DFT results

Calculations on the (110) Ir₂Si surface in Fm-3m (11.9 Å film) with HSE06 yield a calculated bandgap energy of 0.00 eV.
Calculations on the (100) Zr₃Al₂ surface in P4₂/mnm (11.4 Å film) with PET-OMat-S (machine-learned potential) yield a γ_surf of 1.78 J m-2.
Calculations on Ga substituting for Cd in Cs2Cd2AsBi in P4mm (1 in 8) with vdW-DF-cx (remark: doubtful: it includes the strain energy of another functional's geometry) yield a substitutional energy of 0.20 eV.
Calculations on the (101) La₅Cu₄Zn surface in P4/mmm (3.5 Å film) with PBEsol yield a work function φ of 2.82 eV.
With HSE06, we obtain for AuCu₄MgZn₃ in Fmm2 an electronic DOS in a window of about ±0.4 eV centered on the Fermi energy of 0.229 states/eV per atom and a formation energy referenced to the I4/mmm phases of AuCu₄Zn₄ and AuCu₄Mg₄ of -9.000 meV per atom.
With HSE06, we obtain for a neutral zinc-on-tin antisite in BaSrZn₂SiSn in P3m1 (24-atom cell, from the pure elements) (remark: doubtful: it includes the strain energy of another functional's geometry) a defect formation energy of 1.40 eV.
Calculations on ZrVCu₂Ge₄ in P4mm with HSE12s yield an electronic DOS in a window of about ±0.4 eV centered on the Fermi energy of 0.214 states/eV per atom.
Calculations on a neutral Ca-on-Pt antisite in CaRuPtSi2 in I-4m2 (25-atom cell) with mBEEF yield an electronic DOS in a window of about ±0.4 eV centered on the Fermi energy of 0.421 states/eV per atom.
With r2SCAN+D3(BJ)-ATM, we obtain for Cs₂UO₄ in I4/mmm a calculated bandgap energy of 2.06 eV.
Calculations on a neutral Ta vacancy (site 2 of 2) in TaNbP2 in C2 (36-atom cell) with GAM yield a calculated E_gap (HOMO-LUMO) of 0.000 eV.
With r2SCAN, we obtain for Co₂ZnSi in Fm-3m a mean Fermi velocity ⟨vF⟩ of 2.697 10⁵ m/s.
With r2SCAN, we obtain for the (001) PdAu₂Al₆ surface in Immm (19.0 Å film) a work function φ of 4.65 eV.
With HSE06, we obtain for the (111) Mg₂Rh₆C surface in Fm-3m (13.6 Å film) an electronic DOS in a window of about ±0.2 eV centered on the Fermi energy of 0.577 states/eV per atom.
With PBEsol+DMFT, we obtain for cobalt replacing zinc in kesterite Cu₂ZnGeTe₄ (1 in 4) a largest long-lived d-shell local moment in the paramagnetic state of 2.804 Bohr magnetons and a largest unscreened (instantaneous) d-shell local moment of 2.866 Bohr magnetons.
With MS1, we obtain for the (100) WRh₂Cu surface in I4/mmm (9.6 Å film) a work function φ of 4.85 eV.
With HSE06, we obtain for the (11-20) surface of Sc2ZrN2 in R-3m (11.2 Å film) a work function φ of 3.06 eV.
With r2SCAN+rVV10, we obtain for nickel replacing chromium (site 1 of 2) in MoCrC₂ in P-3m1 (1 in 8) an electronic DOS in a window of about ±0.4 eV centered on the Fermi energy of 0.492 states/eV per atom.
With HSE12s, we obtain for the (001) Ti₄In₂C surface in I4₁/amd (19.1 Å film) a calculated bandgap energy of 0.00 eV.
With r2SCAN, we obtain for titanium replacing iron in CoFe in P-6m2 (1 in 18) (remark: doubtful) an electronic DOS in a window of about ±0.4 eV centered on the Fermi energy of 1.005 states/eV per atom, a near-EF spin polarization of -71.62 %, a total spin moment per cell of 77.29 Bohr magnetons and a largest local magnetic moment (spin contribution) of 2.817 Bohr magnetons.
Calculations on a neutral As vacancy (site 4 of 7) in In4GaAl2As7 in Cm (42-atom cell) with r2SCAN+D3(BJ)-ATM (remark: doubtful) yield a total spin moment per cell of 0.250 Bohr magnetons and a largest local magnetic moment (spin contribution) of 0.032 Bohr magnetons.
Calculations on iridium replacing rhodium in CeRh₂Si₂ in I4/mmm (1 in 10) with LDA yield an electronic DOS in a window of about ±0.4 eV centered on the Fermi energy of 1.862 states/eV per atom, a near-EF spin polarization of 13.51 %, a total spin moment per cell of 0.997 Bohr magnetons and a largest local magnetic moment (spin contribution) of 0.185 Bohr magnetons.
Calculations on a neutral magnesium-on-gold antisite (site 1 of 4) in Mg₂MnAu₉ in P4/mmm (24-atom cell) with PBEsol+DMFT (remark: doubtful: differences from other cells or methods may come from unequal k-meshes, smearings or other settings) yield a largest long-lived d-shell local moment in the paramagnetic state of 3.714 Bohr magnetons and a largest unscreened (instantaneous) d-shell local moment of 3.785 Bohr magnetons.
With r2SCAN+D3(BJ), we obtain for HfPt₂Se₄S₂ in P1 (remark: doubtful: the cells may differ in a second way, such as a distortion that only some of them made, so their differences needn't come from the stated change) a calculated bandgap energy of 0.67 eV.
Calculations on the (11-20) Cu₂AsCl surface in P3m1 (5.0 Å film) with BLYP (remark: doubtful: it includes the strain energy of another functional's geometry) yield a γ_surf of 0.04 J m-2.